compound; system; method; remark; Bader charge of the reacting Si atom at the transition state [e]; Bader charge of the reacting H atom at the transition state [e]
α-cristobalite SiO₂ (101) slab, OCH₃ coverage 4.9 nm⁻²; etch step (*O)3Si(OCH3) + H2O(g) → (*O)2Si(OCH3)(OH) + *OH (H2O breaking the Si-O back bond), A_cell = 1.63 nm²; r²SCAN+rVV10; charges from the smooth valence density; 3.24; 0.66